First-principles data

Compound	Space group	Case	Method	Remark	Result
C12H16CuN2O8	P-1	-	r²SCAN+rVV10 shifted to the HSE06 gap	-	n(0) 1.67; high-frequency dielectric constant ε_∞ 2.78; refractive index at 589 nm 1.69; optical birefringence (λ → ∞) 0.288; birefringence (λ = 589 nm) 0.307; Abbe no. 45
Ba3Ag2Zn2Sb4	P-3m1	-	r²SCAN+rVV10	-	cell volume per atom 30.3 Å3/atom
orthorhombic Sn₃Ag₂Y₂	Cmcm	119Sn Mössbauer spectrum	r²SCAN	-	average Mössbauer isomer shift (IS) referenced to CaSnO₃ or SnO₂ 1.85 mm/s
RbKNa2S2	P4mm	-	r²SCAN+rVV10 shifted to the HSE06 gap	-	absorption threshold for vertical transitions at α = 1 μm⁻¹ 3.58 eV; computed excess of the optical onset over the energy gap 0.08 eV; absorption threshold for vertical transitions at α = 10 μm⁻¹ 4.46 eV; direct-transition absorption coefficient α(589 nm) 0.00 per μm; theoretical maximum power conversion efficiency of a 0.5 μm thick solar cell from direct absorption 0.9 %
KW6O14(PO4)2	Pm	-	r²SCAN+U	-	average Bader volume of K 18.8 Å^3; average Bader volume of W 9.2 Å^3; average Bader volume of P 2.7 Å^3; average Bader volume of O 15.0 Å^3
cubic GaCo₇	Fm3̄m	-	r²SCAN	-	unscreened Drude plasma frequency ħω_p 4.42 eV; energy of the lowest plasmon mode 12.81 eV; plasmonic quality factor −ε_1/ε_2 at 633 nm 0.58; solar absorptance of an opaque sample 32 %; light transmittance τ_v of a 10 nm layer 25 %; interband ε_2 averaged over 800–2500 nm 59
monoclinic RhAg₂SrF₈	P2/m	-	r²SCAN	-	elastic tensor component C46 -2.1 GPa
tetragonal La₃SrGe₈	P4̄m2	-	r²SCAN	-	Ge 4p orbital occupancy per atom 2.8; centre of gravity of the occupied Ge 4p states with respect to the Fermi energy -3.34 eV
orthorhombic IrNbB₃	Cmcm	-	r²SCAN	metallic, and in good metals electrons carry most of the heat	bulk modulus divided by modulus of rigidity 1.91; longitudinal sound velocity 6.99 km/s; v_t 3.88 km/s; average sound velocity 4.32 km/s; Debye characteristic temperature 606 K; minimum phonon thermal conductivity 1.8 W m⁻¹ K⁻¹
monoclinic SnPdP	P2₁/c	-	r²SCAN	-	average Bader volume of Pd 17.9 Å^3; average Bader volume of Sn 20.7 Å^3; average Bader volume of P 19.3 Å^3
orthorhombic GaIn₅Ca₆	Cmmm	-	r²SCAN	-	Ga 4p orbital occupancy per atom 2.7; centre of gravity of the occupied Ga 4p states with respect to the Fermi energy -1.45 eV
Pd3Pt12Cu	P4/mmm	-	r²SCAN	-	formation energy -0.06 eV/atom